DFT results

ReCd11As24 in C222
functional: r2SCAN+rVV10
formation energy per atom: 0.0 eV atom⁻¹

tin(II) thiocyanate in P-1, no. 2
functional: r2SCAN+rVV10
formation energy per atom: 0.1 eV atom⁻¹

sodium indate in R-3m, no. 166
functional: DFT-r2SCAN
formation energy per atom: -1.9 eV atom⁻¹

niobium germanide (NbGe) in Fm-3m, no. 225, no spin
functional: DFT-r2SCAN
formation energy per atom: -0.2 eV atom⁻¹

cadmium orthosilicate in Pnma, no. 62
functional: DFT-r2SCAN
formation energy per atom: -2.1 eV atom⁻¹

uranium iron germanide (U3Fe2Ge7) in Cmmm, no. 65
functional: DFT-r2SCAN
formation energy per atom: -0.3 eV atom⁻¹

strontium cobalt iridium oxide (Sr24CoIr7O48) in P-1, no. 2
functional: DFT-r2SCAN
formation energy per atom: -2.3 eV atom⁻¹

Mg3VIn8Sn4As16 in Cm, no. 8
functional: r2SCAN+rVV10
formation energy per atom: -0.3 eV atom⁻¹

Ba15CdHf4Ti12O48 in Cm, no. 8
functional: DFT-HSE06
formation energy per atom: -3.2 eV atom⁻¹

hafnium copper germanide (Hf3Cu2Ge3) in Cmcm, no. 63
functional: r2SCAN+rVV10
formation energy per atom: -0.6 eV atom⁻¹

aluminum telluride in R-3m, no. 166
functional: r2SCAN+D4
formation energy per atom: -0.4 eV atom⁻¹
lab value: Al2Te3 (phase not stated): formation enthalpy -78 kcal/mol (298 K, combustion microbomb calorimetry)

copper selenide (Cu27Se20) in P-4, no. 81
functional: r2SCAN+rVV10
formation energy per atom: -0.2 eV atom⁻¹

orthorhombic CaZrO3 in Pnma
functional: r2SCAN0
formation energy per atom: -3.6 eV atom⁻¹
lab value: formation enthalpy -1766.9 kJ/mol, or -3.6625 eV/atom (perovskite, 298.15 K)

In7AlSi8O28 in C2
functional: r2SCANh
formation energy per atom: -2.6 eV atom⁻¹

Li4Pd3Ga intermetallic in R-3m, no. 166
functional: DFT-r2SCAN
formation energy per atom: -0.5 eV atom⁻¹

RbCaH3 in Pm-3m
functional: r2SCAN+rVV10
formation energy per atom: -0.5 eV atom⁻¹

Mg2InSbO6 in R3, no. 146
functional: DFT-r2SCAN
formation energy per atom: -2.2 eV atom⁻¹

β-zirconium nitride bromide
functional: optB86b-vdW
formation energy per atom: -1.8 eV atom⁻¹

Nb2Fe3Co intermetallic in P6_3/mmc, no. 194
functional: DFT-r2SCAN
formation energy per atom: 0.0 eV atom⁻¹

lutetium yttrium manganese oxide (Lu8Y7MnO24) in C2/m, no. 12
functional: r2SCAN0
formation energy per atom: -3.7 eV atom⁻¹

NaPt3O6 in Cmmm
functional: DFT-r2SCAN
formation energy per atom: -0.9 eV atom⁻¹

Fe2Al intermetallic in P-3m1, no. 164
functional: DFT-r2SCAN
formation energy per atom: -0.1 eV atom⁻¹

lanthanum tin oxide (LaSnO) in P4/nmm, no. 129
functional: DFT-r2SCAN
formation energy per atom: -2.3 eV atom⁻¹

silver lead pyrophosphate in P-1, no. 2
functional: DFT-HSE06
formation energy per atom: -1.7 eV atom⁻¹